One Cl2 molecule in amorphous SiO2 with one OH group to six Si (modelled as Si36O75H6) (at one cell's bottleneck, in a ring of 10 Si and 10 O atoms, centred 1.65 Å from the nearest atom of the undisturbed glass, closest contact Cl to H 2.58 Å) was studied in PBE0-D3(BJ) on r2SCAN+rVV10 geometries (remark: not checked against measurements; the glass is a bond-switching model), where its permeation energy barrier ΔE_perm (top of the easiest pathway through the glass, with the free gas as zero) equals 1.36 eV and its Ea for diffusion (highest transition state on the easiest route through the glass vs. the most stable site) equals 1.94 eV.

A vanadium dopant on an Al site in wurtzite aluminum nitride (P6_3mc) (total magnetic moment 1 μB for q = +1 and 2 μB for q = 0) was studied in r2SCAN + one-dimensional multiphonon theory with HSE06 coupling (remark: other routes probably dominate; depends on where the coupling is taken; such values missed their lab check badly, and real capture can be far faster), where its direct multiphonon hole capture cross-section at 300 K, charge state 0 equals 5e-21 cm².

Within RPBE//rev-vdW-DF2, adsorbed AlCl3 on iPr-amd-precovered (1.2 nm⁻²) Al/Ni-terminated NiAl(110) (1.64 nm² cell, iPr-amd: N,N'-diisopropylacetamidinate) (remark: the same calculation in rev-vdW-DF2 missed its lab check on clean surfaces) is found to have a binding energy to the surface (negative if bound) of 0.33 eV.

An O atom (bonded to 1 In, 2 Ga and 1 Zn at 1.89 to 2.19 Å) in amorphous In-Ga-Zn oxide (In:Ga:Zn = 2:3:1) (defect-free, quenched sample 5) was studied in LAK on r2SCAN geometries (remark: such values missed their lab check; a learned potential made the glass), where its C_Q (e²qQ/h) of ¹⁷O equals 4.24 MHz.

A N dopant on an O site adjacent to an Y dopant on a La site in hexagonal lanthanum(III) oxide (charge 0, spin 1/2, on the O site with 6 La at a mean 2.73 Å, about Cs symmetry, nucleus: La with 6 O at 2.35 to 2.73 Å and 1 N at 2.87 Å, 2.87 Å from the atom with the most spin) was studied in HSE06, where its Voronoi spin population of the atom equals -0.001 electrons and its d-orbital spin population in the atom's PAW sphere equals -0.002 electrons.

A Zn atom (bonded to 4 O; 3.71 Å from the defect) at an O vacancy with one H 2.8 Å away (charge -1; as H on metal; the missing O was bonded to 4 In; the metals nearest to the vacant site are In at 1.7 Å, In at 2.0 Å, In at 2.2 Å, In at 2.4 Å and Ga at 3.4 Å) in amorphous In-Ga-Zn-O (In:Ga:Zn = 3:2:1) was studied in LAK on r2SCAN geometries (remark: such values missed their lab check; a learned potential made the glass; it may ionize in a larger cell; metals trap two of the electrons, and in HSE06 such forms are almost never as stable as charge +1; the sign means little, as η is near 1), where its ⁶⁷Zn quadrupole coupling constant (C_Q) equals -21.8 MHz.

Within r2SCAN, an O atom (neighbours In at 2.05 Å (which has 5 O), Zn at 2.07 Å (5 O), In at 2.07 Å (6 O), Zn at 2.31 Å (4 O); 2.65 Å from the defect) at interstitial H (charge -1; as H on metal; nearest metals Zn at 1.7 Å, Zn at 1.8 Å, In at 2.9 Å, Zn at 3.0 Å and Zn at 3.2 Å) in a-In-Zn-O (cation ratio In:Zn = 1:2) (remark: such values missed their lab check; a learned potential made the glass; usually not the lowest form at this charge) is found to have a C_Q (e²qQ/h) of ¹⁷O of -2.43 MHz and an asymmetry parameter η of the electric field gradient tensor of 0.75.

Within G0W0@ωB97X-D3(BJ)//ωB97X-D3(BJ), gaseous AlCl(OtBu) (name: (tert-butoxo)chloroaluminium) (remark: not checked against measurements) is found to have a vertical ionization energy from occupied level 7 (counted from the HOMO, degenerate levels as one) of 13.3 eV, a vertical ionization energy from occupied level 8 (counted from the HOMO, degenerate levels as one) of 13.5 eV, a vertical ionization energy from occupied level 9 (counted from the HOMO, degenerate levels as one) of 14.0 eV, a vertical ionization energy from occupied level 10 (counted from the HOMO, degenerate levels as one) of 14.3 eV, a vertical ionization energy from occupied level 11 (counted from the HOMO, degenerate levels as one) of 14.5 eV and a vertical ionization energy from occupied level 12 (counted from the HOMO, degenerate levels as one) of 15.6 eV.

inward diffusion of O at the Ru(10-11) surface (the most weakly bound atom of an adsorbed layer of 4.5 O atoms/nm² (3 per cell), with the others left on the surface, from its most stable site on the surface to that up to 2.15 Å deep) was studied in BEEF-vdW + harmonic transition-state theory on rescaled rev-vdW-DF2 geometries and vibrations (remark: not checked against measurements), where its decimal logarithm of the rate constant k in reciprocal seconds at 200 °C equals -18.9, its decimal logarithm of the rate constant k in reciprocal seconds at 300 °C equals -13.4 and its decimal logarithm of the rate constant k in reciprocal seconds at 400 °C equals -9.5.

Within r2SCAN+rVV10, an Al atom (bonded to O and 2 C, and to O of the surface) of intact adsorbed AlMe2(OiPr) on OH-terminated 4H-SiC(0001) (one OH per surface Si atom) (adsorbed at a surface density of 1.02 × 10¹⁴ per cm²) (remark: an idealized termination) is found to have a r(Al-O) of 1.79 Å, a r(Al-C) of 1.96 Å, an Al–O bond length to the surface of 1.93 Å and a height above the topmost non-hydrogen atom of the adsorbate-free surface of 1.9 Å.

Within r2SCAN+rVV10, interstitial Mo in Mg3CdTe4 (P-43m) (an ordered alloy) (remark: the spin is unsure; a lower state may be missing) is found to have a N_unpaired (q = +3) of 3, a N_unpaired (q = +2) of 4, a N_unpaired (q = +1) of 5, a N_unpaired (q = 0) of 4, an on-site magnetic moment of Mo in the +3 charge state, integrated over the PAW sphere of 2.64 μB and an on-site magnetic moment of Mo in the +2 charge state, integrated over the PAW sphere of 3.26 μB.

An O vacancy (charge +2; 0.1 Å into the amorphous HfO2 from the interface; nearest its centre are O at 1.0 Å, Hf at 2.2 Å and Hf at 2.3 Å) in a stack of a-HfO2/a-In3GaZn2O8 stack was studied in PBEsol on HSE06 geometries (remark: atoms' shifts narrowly missed their lab check; one small model of the interface; includes a wider rearrangement of the stack; atoms move off their sites), where its defect-induced initial-state O 1s binding-energy shift for one atom 2.8 Å from the defect center (lower-valued of 2 site types at that distance) equals 0.31 eV, its defect-induced ΔEB(O 1s) (initial state, one atom 2.8 Å from the defect center, higher of 2 distinct values there) equals 0.78 eV, its initial-state shift in the 1s binding energy of one oxygen atom caused by the defect centered 3.1 Å away equals 0.11 eV, its initial-state shift in the 1s binding energy of one oxygen atom caused by the defect centered 3.2 Å away equals 0.29 eV, its mean defect-induced chemical shift of the oxygen 1s binding energy (initial state, 2 atoms, lower-valued of 2 environments at 3.4 Å from the defect centre) equals 0.10 eV and its defect-induced ΔEB(O 1s) (initial state, one atom 3.4 Å from the defect center, higher of 2 distinct values there) equals 0.58 eV.

Within r2SCAN, carbon substituted on a Si site at the CSL interface between C54-type TiSi2(001) and Ti-terminated TiN(111) (solute coverage of one atom per 1.38 nm², surface unit cells matched 7:19, relative rotation 4.2°, -3.1% and -3.6% strain on TiN, a < b < c setting) (remark: this method missed its lab check; an idealized interface, with no sites tried inside the TiN; may not be fully relaxed; the host has moments that may be an artifact; the interface was relaxed in a higher electronic state; the fracture surfaces are metastable; the conductor would break within itself first) is found to have a Rice-Wang ΔW_sep per solute, solute retained on the cleaved TiN surface (< 0 embrittling) of -0.12 eV and a change in work of separation per unit area, solute on the TiN fracture surface of -0.01 J/m².

Within r2SCAN+rVV10//rev-vdW-DF2, Ru(acac)2(CO)2 adsorbed on Al-terminated RuAl(100) precovered with 4.3 C2H5 per nm² (1.61 nm² cell, acac: acetylacetonate) (remark: the same calculation in rev-vdW-DF2 missed its lab check on clean surfaces; it binds differently on the clean surface) is found to have an E_ads − E_ads(clean surface), positive if weaker of 2.70 eV.

Within ωB97M-V/C-PCM//B3LYP-D4, Si-N bond scission by aqueous H3PO4 in Si(NH2)3-NH2 (a model cluster for Si3N4) (no explicit water beyond the model, etchant concentration 1 mol·L⁻¹, associative mechanism) (remark: this method missed its lab check; ωB97M-V's Si-N barriers are far below those from measured etch rates) is found to have a Gibbs free energy barrier at 25 °C (largest rise from the reactants or any preceding minimum) of 26.2 kJ/mol and a log10(k_Eyring/s⁻¹) per bond at 25 °C with 1 mol/L etchant of 8.2.

Te on As's site next to a vacancy of Ga in zinc-blende GaAs (F-43m) (net spin 1 μB at charge -1 and 0 μB at charge -2) was studied in r2SCAN (remark: depends on the cell's size; such values missed their lab check), where its 0 K emission peak width (FWHM) for capture of a CBM electron by the -1 charge state equals 0.10 eV and its FWHM at 0 K of the luminescence from hole capture by a centre of charge -2 equals 0.08 eV.

An O atom (bonded to 1 Fe at 2.07 Å and 3 In at 2.16 to 2.20 Å; bonded to the added Fe; 5.1 Å into the bixbyite In2O3 from the interface) at Fe on In's site with added H (charge +1; spin moment 5 μB; 3.8 Å into the bixbyite In2O3 from the interface) in a stack of amorphous Al2O3 on bixbyite In2O3(001) was studied in HSE06 ΔSCF (remark: atoms' shifts narrowly missed their lab check; one small model of the interface; the mean of any spin-split line), where its ΔBE (O 1s, same atom, with defect minus without) equals 0.50 eV.

An O atom (bonded to 2 Ga and 2 Zn; to 2 Ga and 1 Zn without the defect; 3.85 Å from the defect) at an O vacancy with one H 2.3 Å away (charge -1; as H on metal; the missing O was bonded to 2 Ga and 1 Zn; the metals nearest to the vacant site are Ga at 1.6 Å, Ga at 1.8 Å, Zn at 2.5 Å, Zn at 2.9 Å and Zn at 3.3 Å) in a-Ga-Zn-O (cation ratio Ga:Zn = 1:5) was studied in r2SCAN (remark: not checked against measurements; a learned potential made the glass; metals trap two of the electrons, and in HSE06 such forms are almost never as stable as charge +1; without the cell's charged background, about 0.2 eV higher per unit of positive charge; with the core hole its sign may differ), where its initial-state O 1s core-level shift (CLS) from the mean O binding energy in the defect-free film equals -0.23 eV and its ΔEB(O 1s, initial state) with respect to the same site in the defect-free cell equals -0.14 eV.

The recoil ejection of F from the surface of fluorinated bixbyite In2O3(111) (3.4 bridging F nm⁻²) (PKA: outermost F with 2 F–In bonds to the surface, direction: outward normal, cell: 1.78 nm², temperature: 0 K) was studied in r2SCAN molecular dynamics (remark: not checked against measurements; the fragment may still share charge with the slab where its flight was stopped), where its minimum recoil energy for ejection equals 5.11 eV and its Eth(recoil)/E_removal(frozen atoms) equals 0.98.

gaseous SeH(NiPr2) (name: (diisopropylamido)hydridoselenium) was studied in ωB97M-V//ωB97X-D3(BJ) (remark: not checked against measurements; the ion is at best metastable), where its adiabatic ionisation energy equals 7.25 eV.

Within LAK on r2SCAN geometries, an O atom (bonded to 3 Ga and 1 Zn; 2.77 Å from the defect) at an O vacancy (charge +2; the missing O was bonded to 3 Ga and 1 Zn; nearest metals Ga at 2.4 Å, Ga at 2.4 Å, Ga at 2.5 Å, Zn at 2.7 Å and Zn at 3.0 Å) in a-Ga-Zn-O (cation ratio Ga:Zn = 2:1) (remark: such values missed their lab check; a learned potential made the glass; includes a lasting rearrangement of the glass) is found to have a C_Q (e²qQ/h) of ¹⁷O of 3.56 MHz.

Within HSE06 on r2SCAN geometries, an extra In atom in amorphous Zn2SiO4 (charge +1, Fermi level at mid-gap, mean over cells' lowest sites) (remark: not checked against measurements; a learned potential made the glass) is found to have an incorporation energy relative to an isolated In atom of -2.44 eV.

A S dopant on a N site adjacent to an interstitial H atom in boron nitride (F-43m) (Q = +1, S = 1/2, point group ~Cs) was studied in PBEsol on HSE06 geometries (remark: this charge is never the stable one), where its integrated spin density summed over all B sites equals 0.55 electrons, its integrated spin density summed over all H sites equals 0.12 electrons, its integrated spin density summed over all N sites equals 0.28 electrons and its integrated spin density summed over all S sites equals 0.04 electrons.

Within HISS, H interstitial near the a-SiO2/β-Ga2O3(010) interface (1.6 Å from interface 2 in a-SiO2, bonded to 1 O for q = +1 and to 1 Ga for q = -1) (remark: one site in one model; a metastable level in HSE06; includes a wider rearrangement of the stack; the H stays a proton, with its electrons on the stack's own atoms; its depth differs with its charge; the same calculation in HSE06 missed its lab check) is found to have a (0/-1) charge transition level above the VBM of β-Ga2O3 of 2.81 eV.

the reaction Co(CO)4(g) + 2 SiH3CH3(g) → CoSi2(s) + 4 CO(g) + 2 H2(g) + 2 CH4(g) was studied in r2SCAN+rVV10//rev-vdW-DF2 (remark: this method missed its lab check, putting depositions too far uphill), where its reaction energy without zero-point or thermal corrections equals 0.31 eV, its reaction Gibbs energy at 200 °C with all gaseous species at partial pressures of 1 bar equals -2.59 eV, its reaction Gibbs energy at 300 °C with all gaseous species at partial pressures of 1 bar equals -3.16 eV and its reaction Gibbs energy at 400 °C with all gaseous species at partial pressures of 1 bar equals -3.72 eV.

Within PBEsol on HSE06 geometries, a Fe dopant on a Ga site adjacent to a Si dopant on a Ga site in wurtzite gallium(III) nitride (charge +1, spin 5/2, about C1 symmetry, nucleus: Ga with 4 N at 1.94 to 1.96 Å, 3.19 Å from the atom with the most spin) (remark: the isotropic part lacks core polarization) is found to have an isotropic hf interaction constant a of ⁶⁹Ga of 10.1 MHz and a dipolar hyperfine coupling T(⁶⁹Ga) (A∥ = A_iso + 2T) of 1.34 MHz.

polar o-Hf0.5Zr0.5O2 co-doped on the cation sublattice with Sc (9.38%) and V (9.38%) (0 GPa, one Hf13Zr13Sc3V3O64 quasirandom supercell, spatially uniform +P to −P switching, cross-plane oxygen motion through Pbcm) was studied in r2SCAN+rVV10, where its mean anion–cation relative displacement equals 0.794 Å and its path-averaged Z* per anion equals -2.01 e.

Within HSE06 on r2SCAN geometries, a Zn atom (bonded to 4 O; 3.43 Å from the defect) at an O vacancy holding one H (charge -1; as H on metal; the missing O was bonded to 2 In and 2 Zn; nearest metals Zn at 1.8 Å, In at 2.3 Å, In at 2.4 Å, Zn at 2.7 Å and Zn at 3.6 Å) in a-In-Zn-O (cation ratio In:Zn = 1:5) (remark: such values missed their lab check; a learned potential made the glass; it may ionize in a larger cell; metals trap two of the electrons, and in HSE06 such forms are almost never as stable as charge +1) is found to have a ⁶⁷Zn quadrupole coupling constant (C_Q) of 14.4 MHz.

Within r2SCAN, vanadium aluminum carbide (P6_3/mmc) (Mn+1AXn (MAX) phase, pulled along [10-10], remaining stress components fully relaxed) is found to have a stored elastic energy at 30% elongation of 496.4 meV/atom and a stored elastic energy at 32.5% elongation of 546.9 meV/atom.

A Cu dopant on a Si site in palladium silicide (P-62m) (energetically preferred site among the inequivalent ones) was studied in PBEsol on r2SCAN geometries (remark: not checked against measurements), where its Cu impurity formation energy, referenced to bulk Cu and bulk Si equals 2.04 eV.

The band of the Si-O stretch of OH bonded to Si (one mode per cell) at the reacting site after the step O-H* + SiMe3Cl → O-SiMe2Cl* + CH4 on amorphous SiO2 with 4.1 OH per nm² (1.5 nm² cell) was studied in r2SCAN+rVV10 (remark: such values missed their lab check in r2SCAN+rVV10; one small patch, and a learned potential made the glass; the product may have lower forms; less sure, as it couples to atoms that were held), where its vibrational frequency in the harmonic approximation equals 920 cm⁻¹ and its harmonic band position after H → D exchange equals 920 cm⁻¹.

Within LDA, tetragonal (P42/nmc) Hf0.5Zr0.5O2 with Y on 9.38% of the cation sites and V on 9.38% of the cation sites (stress-free, one quasi-random Hf13Zr13Y3V3O64 cell) (remark: the same calculation in r2SCAN+rVV10 missed its lab check; the polar phase is strongly distorted) is found to have a total energy relative to the ferroelectric orthorhombic phase (Pca21) of -34.6 meV per formula unit.